Calculated properties

formula & system & method & remark & result \\
\hline
disordered RuO2 layer on Ru(0001), with 3.8 OH per nm² (a model of ruthenium's native oxide) & reaction [C4H10O3P]H* + Ru(EtCp)2 → [C4H10O3P]Ru(EtCp)* + EtCpH (Ru(EtCp)2 = bis(ethylcyclopentadienyl)ruthenium) at a full inhibitor layer of butylphosphonic acid (bound by BuPO3H2 + OH* → PC4H10O3* + H2O; 3.8 per nm²), 1.57 nm² cell & optB88-vdW//r²SCAN+rVV10 & not checked against measurements; its electronic state is in doubt; one patch of a glass that a learned potential made & reaction energy (from the separated reactants to the separated products) 1.02 eV \\
α-cristobalite SiO$_{2}$(101) surface with a single-silanol density of 4.9 nm⁻² & reaction O-H* + HfCp(NMe2)3 → O-Hf(C5H5)(NMe2)2* + HNMe2 (HfCp(NMe2)3 = (cyclopentadienyl)tris(dimethylamido)hafnium), cell footprint 1.63 nm² & HSE06-D3(BJ)//r²SCAN+rVV10 & r2SCAN+rVV10 missed its lab check on barriers; a lower path may exist & activation barrier (from the adsorbed state) 0.11 eV; transition-state energy (relative to the separated reactants) -1.07 eV \\
wz-CoO(0001) with 5.7 bridging OH nm⁻², as a model of the native oxide on cobalt & reaction O-H* + Ru(tmm)(CO)3 → O-Ru(CO)3(tmm·H)* (Ru(tmm)(CO)3 = tricarbonyl(trimethylenemethane)ruthenium) at a full inhibitor layer of ethanol (bound by EtOH + OH* → C2H5O* + H2O; 5.7 per nm²), less one molecule per cell,, 1.40 nm² slab cell, gas phase at 10 Pa & transition-state theory on rev-vdW-DF2//r²SCAN+rVV10 & not checked against measurements; a higher saddle may lie on the way; a product has no bond to the surface, and might desorb; a surface atom is drawn up, over an unknown barrier; from a constrained structure, not a true saddle; other bonds change too; the constraint may raise the top; the product can fall back, so it assumes a further step that takes 1 s; this method nearly closes the oxide's gap; with estimated vibrations & log10 of the net rate per site in s⁻¹, ignoring competing reactions (150 °C) -29.7; log10 of the net rate per site in s⁻¹, ignoring competing reactions (250 °C) -26.3; log10 of the net rate per site in s⁻¹, ignoring competing reactions (350 °C) -24.3 \\
clean Cu(111) & bis(ethylcyclopentadienyl)ruthenium adsorbed on a full inhibitor layer of (dimethylamino)dimethyl(octyl)silane (bound by SiMe2(nOct)(NMe2) → SiC12H28N* + ½ H2; 1.3 per nm²), cell footprint 1.48 nm² & transition-state theory on r²SCAN+rVV10 & not checked against measurements; with estimated vibrations & Arrhenius activation energy of molecular desorption (250 °C) 0.64 eV; log10 of the prefactor of molecular desorption in s⁻¹ (250 °C) 18.2; log10 of the rate constant of molecular desorption in s⁻¹ (150 °C) 10.6; log10 of the rate constant of molecular desorption in s⁻¹ (250 °C) 12.1; log10 of the rate constant of molecular desorption in s⁻¹ (350 °C) 13.1 \\